Computed values

Compound; Symmetry; Theory; N(E) within ~0.2 eV of EF [states/eV per atom]; ⟨vF⟩ [10⁵ m/s]
intermetallic PdIn; R-3m; DFT (PBEsol); 0.383; 8.369